DFT results

At the r2SCAN level, hexagonal wurtzite AlN having Be on 12.5% of its cation sites and compensating vacancies on 4.17% of its N sites (stress-free, one quasi-random Al42Be6N46 cell) (remark: not checked against measurements) shows an a-axis lattice constant of 3.094 angstrom and a unit-cell parameter c of 4.944 angstrom.